Computed values

amorphous InGaZnO4 quenched at 270 K/ps, O atom (bonded to 2 In and 1 Ga; 3.84 Å from the defect) at interstitial H (charge -1; as H on metal; nearest metals Ga at 1.6 Å, Zn at 3.0 Å, In at 3.0 Å, Zn at 3.1 Å and Ga at 3.2 Å); r²SCAN (remark: not checked against measurements; a learned potential made the glass; usually not the lowest form at this charge; includes a lasting rearrangement of the glass; without the cell's charged background, about 0.2 eV higher per unit of positive charge; with the core hole its sign may differ); ΔE_B(O 1s, initial state) with respect to the pristine-film O average: -0.05 eV; change in the atom's initial-state O 1s binding energy on introducing the defect: 0.06 eV